Calculated properties

Crystal & Symmetry & Case & Method & Remark & Result \\
\hline
CaMnSi2O6 & C2/c & - & DFT-r2SCAN & - & largest atomic magnetic moment 4.18 μ_B; volume magnetization μ$_{0M}$ 0.00 T; energy by which FM order is favored over the best competing order -13 meV per magnetic atom \\
Sc$_5$AsS$_4$ & C2/m & - & r²SCAN+rVV10 & - & average surface energy of the equilibrium crystal shape 0.828 J/m^2; Wulff shape flatness 1; Wulff shape elongation 1.01; sphericity of the equilibrium crystal shape 0.81; formation energy of a 5-nanometer particle -1.911 eV per atom \\
BiInTe & Pbam & - & r²SCAN+rVV10 & - & magnetization M 0.00 μB per atom \\
GeSi$_2$O$_6$ & C2/c & - & DFT-r2SCAN & - & B$_0$ 139 GPa \\
Ag$_2$CdSiS$_4$ & Pc & - & DFT-r2SCAN & - & shear elastic modulus 16 GPa; Young's modulus (Y) 44 GPa \\
Sr$_2$Zn$_3$O$_5$ & Immm & - & DFT-HSE06 & - & calculated minimum direct band gap 2.61 eV \\
La$_3$C$_2$ & R-3m & - & r²SCAN+D4 & - & V/N 25.7 Å³ per atom \\
YGG (yttrium gallium garnet) & - & $\mathrm{N_{i}}$ & r²SCAN, against HSE06's band edges & - & donor ionization energy 3.35 eV; acceptor energy level E$_A$ measured from the top of the valence band 3.30 eV; deepest defect level measured from the nearest band edge 2.05 eV \\
BaPd$_2$Au$_3$ & P6/mmm & - & DFT-r2SCAN & - & calculated E$_g$ 0.00 eV \\
Mn$_2$Mo$_3$O$_8$ & P6$_3$mc & - & DFT-HSE06 & - & calculated E$_g$ 2.63 eV \\
CdGaSbSe & R3m & - & a search for surface states (r²SCAN+rVV10) & may differ on a face or cut of like energy & calculated band gap of the surface at the semilocal level 0.61 eV \\
Tl$_3$SbS$_3$ & R3m & - & DFT-r2SCAN & - & V/N 29.0 Å³ per atom \\
Ta$_{16}$GaC$_8$As$_7$ & P-6m2 & - & DFT-r2SCAN & - & crystal density 13.12 g/cc; formation energy ΔE$_{cp}$ relative to the most competing phases 24 meV/atom; atomisation energy per atom 7.24 eV per atom; D(E$_F$) 0.29 per eV per atom \\
ScSbTe$_3$ & Pnma & - & r²SCAN+rVV10 & - & V/N 32.6 Å³ per atom \\
Ag$_2$HgSiTe$_4$ & I-4 & - & r²SCAN+rVV10 & - & B$_0$ 47 GPa \\
CaPd$_4$Sn$_2$ & P4$_2$/mnm & - & DFT-r2SCAN & - & B$_0$ 110 GPa \\